According to PET-MAD-S 1.6 (machine-learned potential), the (110) facet of TaZrC2 (space group P4/mmm, No. 123) (6.9 Å slab) has a surface energy of 1.68 J/m².
According to PBEsol, the (110) facet of tantalum arsenide (space group I41md, No. 109) (7.3 Å slab) has a surface energy of 2.19 J/m².
According to PBEsol+D3(BJ), the (010) facet of Al2InAs3 (space group Imm2, No. 44) (6.2 Å slab) (remark: doubtful: it includes the strain energy of another functional's geometry) has a surface energy of 1.06 J/m².
At the rSCAN level, the (11-20) facet of ZnBeO2 (space group P3m1, No. 156) (5.9 Å slab) (remark: doubtful: it includes the strain energy of another functional's geometry) shows a surface energy of 0.69 J/m².
According to PBEsol, the (11-20) surface of PbSi3C4 (space group P3m1) (6.5 Å film) has a surface energy of 1.30 J/m².
According to PBEsol, the (11-20) facet of wurtzite beryllium oxide (space group P63mc, No. 186) (8.1 Å slab) has a surface energy of 1.58 J/m².
According to PET-MAD-S 1.6 (machine-learned potential), the (10-11) facet of Al2Mg (space group P-3m1, No. 164) (7.6 Å slab) has a surface energy of 0.78 J/m².
According to PBEsol, the (100) facet of nickel monosilicide (space group Pmmn, No. 59) (5.9 Å slab) has a surface energy of 1.80 J/m².
At the PET-OMat-S (machine-learned potential) level, the (100) facet of BiSrO2Cl (space group Cmcm, No. 63) (8.5 Å slab) shows a surface energy of 0.87 J/m².
According to PBEsol, the (010) facet of SnGeO4 (space group Cmmm, No. 65) (9.8 Å slab) has a surface energy of 1.20 J/m².
At the EAM (force field) level, the (11-20) facet of FeCo (space group R-3m, No. 166) (7.5 Å slab) shows a surface energy of 2.01 J/m².
According to LAK, the (11-20) surface of CaGaGeH (space group P3m1) (8.3 Å film) (remark: doubtful: it includes the strain energy of another functional's geometry) has a surface energy of 0.73 J/m².
At the PET-OMat-S (machine-learned potential) level, the (001) facet of AlGaInN3 (space group P21, No. 4) (9.8 Å slab) shows a surface energy of 1.82 J/m².
According to PET-OMAD-S (machine-learned potential), the (10-11) facet of IrPd (space group R-3m, No. 166) (4.7 Å slab) has a surface energy of 2.16 J/m².
At the PBEsol level, the (100) surface of Li2Ag5 (space group C2/m) (14.6 Å film) shows a surface energy of 1.12 J/m².
At the r2SCAN level, the (100) facet of TaTiGe2Si2 (space group C2, No. 5) (8.5 Å slab) shows a surface energy of 1.73 J/m².
According to PBE, the (111) facet of CuTa3 (space group Pm-3m, No. 221) (9.3 Å slab) (remark: doubtful: it includes the strain energy of another functional's geometry) has a surface energy of 2.27 J/m².
According to AM05, the (101) facet of TaP4 (space group P4/mmm, No. 123) (10.8 Å slab) has a surface energy of 0.98 J/m².
At the PET-MAD-S 1.6 (machine-learned potential) level, the (101) facet of ThCr2Si2-type Ru2BaAs2 (7.8 Å slab) shows a surface energy of 1.34 J/m².
According to r2SCAN, the (001) facet of Sn2Cd2Ni3 (space group C2/m, No. 12) (14.7 Å slab) (remark: doubtful: it includes the strain energy of another functional's geometry) has a surface energy of 0.98 J/m².
At the PBE level, the (110) surface of HgMgS2 (space group P4/mmm) (10.7 Å film) (remark: doubtful: it includes the strain energy of another functional's geometry) shows a surface energy of 0.17 J/m².
According to PBE, the (11-20) facet of Al2AgNi (space group R-3m, No. 166) (5.6 Å slab) (remark: doubtful: it includes the strain energy of another functional's geometry) has a surface energy of 1.17 J/m².
At the optB88-vdW level, the (110) facet of CdCoIrSi (space group P4mm, No. 99) (8.0 Å slab) (remark: doubtful: it includes the strain energy of another functional's geometry) shows a surface energy of 1.72 J/m².
According to r2SCAN+D4, the (11-20) facet of ZnCdSe2 (space group P3m1, No. 156) (4.1 Å slab) (remark: doubtful: it includes the strain energy of another functional's geometry) has a surface energy of 0.37 J/m².